Calculated properties

GGA-PBE gives rocksalt lanthanum antimonide (Fm-3m) (remark: doubtful) a near-Fermi-level density of states (DOS, window half-width ≈ 0.2 eV) of 0.133 states/eV per atom.
PBE+D3(BJ) predicts that VSeTe (P-6m2) (in the unit cell of MoSeTe) has a near-Fermi-level density of states (DOS, window half-width ≈ 0.2 eV) of 0.621 states/eV per atom, a spin polarization near E_F of -28.89 % and a largest single-site spin moment (m_max) of 0.851 μ_B.
GGA-PBE gives Ru3NiSi4 (R3) (on the lattice of Co3NiSi4) a near-Fermi-level density of states (DOS, window half-width ≈ 0.2 eV) of 0.609 states/eV per atom.
GGA-PBEsol gives PbCs2BrI5 (I4mm) a near-Fermi-level density of states (DOS, window half-width ≈ 0.2 eV) of 0.333 states/eV per atom.
AM05 predicts that Sn2Al2FeMn (P-4m2) has a near-Fermi-level density of states (DOS, window half-width ≈ 0.2 eV) of 0.816 states/eV per atom, a spin polarization near E_F of -61.85 % and a largest single-site spin moment (m_max) of 1.747 μ_B.
TPSS gives RuTiSr2O6 (P4/mmm) a near-Fermi-level density of states (DOS, window half-width ≈ 0.2 eV) of 0.311 states/eV per atom, a spin polarization near E_F of 21.21 % and a largest single-site spin moment (m_max) of 0.796 μ_B.
optB88-vdW gives VReS2Se2 (P-6m2) a near-Fermi-level density of states (DOS, window half-width ≈ 0.2 eV) of 0.771 states/eV per atom.
GGA-PBE gives Ba2ZrNbO6 (P4/mmm) a near-Fermi-level density of states (DOS, window half-width ≈ 0.2 eV) of 0.203 states/eV per atom.